{"compound": "Ba₄AsI₅", "space_group": "Immm", "method": "SOGGA", "ΘD (elastic) [K]": 132.2}
{"compound": "SrCaTeO5", "space_group": "Cm", "method": "PBEsol", "ΘD (elastic) [K]": 309.9}
{"compound": "Sc₃Pt₄Zn₂", "space_group": "C2/m", "method": "r2SCAN", "ΘD (elastic) [K]": 248.1}
{"compound": "FePdAl2", "space_group": "P4/mmm", "method": "PBEsol", "ΘD (elastic) [K]": 539.1}
{"compound": "FrCsMnF₅", "space_group": "Pmmm", "system": "on the lattice of FrRbMnF5", "method": "PBEsol", "ΘD (elastic) [K]": 204.2}
{"compound": "NaLiCoS2", "space_group": "Cm", "method": "HSE06", "ΘD (elastic) [K]": 376.9}
{"compound": "Ru₂NiSn", "space_group": "P4/mmm", "method": "r2SCAN", "ΘD (elastic) [K]": 435.4}
{"compound": "Pb₃CdS₄", "space_group": "R3̄m", "method": "PBEsol", "ΘD (elastic) [K]": 218.0}
{"compound": "LiGa₃As₂Se₂", "space_group": "P4̄m2", "method": "r2SCAN", "ΘD (elastic) [K]": 290.1}
{"compound": "BeZn₅S₅Se", "space_group": "P3m1", "method": "PBEsol", "ΘD (elastic) [K]": 359.3}
{"compound": "ordered Ba₀.₇₅Ca₀.₂₅Te", "space_group": "P4/mmm", "method": "PBEsol", "ΘD (elastic) [K]": 187.0}
{"compound": "KYS2", "space_group": "P63/mmc", "method": "r2SCAN", "ΘD (elastic) [K]": 347.4}
{"compound": "Al₄SnSb₂Se", "space_group": "I4̄2m", "method": "PBEsol", "ΘD (elastic) [K]": 280.0}
{"compound": "Ag₂Zn₂AlGaTe₆", "space_group": "P1", "method": "r2SCAN", "ΘD (elastic) [K]": 200.9}
{"compound": "CuFe₂Si", "space_group": "Fm3̄m", "method": "BEEF-vdW", "ΘD (elastic) [K]": 419.4}
{"compound": "Ti₆AlGa₂N₃", "space_group": "C2/m", "method": "PBEsol", "ΘD (elastic) [K]": 626.4}
{"compound": "Ba₂Pt₆Si", "space_group": "C2/m", "method": "PBEsol", "ΘD (elastic) [K]": 222.6}
{"compound": "Zn2SeTe", "space_group": "Cm", "method": "PET-OMat-S (machine-learned potential)", "ΘD (elastic) [K]": 230.2}
{"compound": "BaAu", "space_group": "Pm3̄m", "method": "PET-MAD-S 1.6 (machine-learned potential)", "ΘD (elastic) [K]": 157.3}
{"compound": "In₂Ga₄PSb₅", "space_group": "Cm", "method": "PET-OMat-S (machine-learned potential)", "ΘD (elastic) [K]": 236.2}
{"compound": "Y₂PtZn", "space_group": "P4/mmm", "method": "WC", "ΘD (elastic) [K]": 259.9}
{"compound": "AuPd₄", "space_group": "R3̄m", "method": "EAM (force field)", "ΘD (elastic) [K]": 240.1}
{"compound": "Fe₃Ni", "space_group": "Cmmm", "method": "EAM (force field)", "remark": "doubtful: it relaxed to a cell whose proportions differ from the given one's by over 8%", "ΘD (elastic) [K]": 405.2}
{"compound": "MoCoGaC", "space_group": "P6̄m2", "method": "PET-OMat-S (machine-learned potential)", "ΘD (elastic) [K]": 467.7}